First-principles data

DFT-HSE06 predicts that Ba3ScBi3 (P21/c, #14) has a computed band gap of 1.48 eV.
DFT-r2SCAN predicts that Ta4CrRu3 (P4/mmm) has a states at the Fermi level per eV per atom of its element (Ta 5d) of 0.71, a states at the Fermi level per eV per atom of its element (Cr 3d) of 0.29 and a states at the Fermi level per eV per atom of its element (Ru 4d) of 0.75.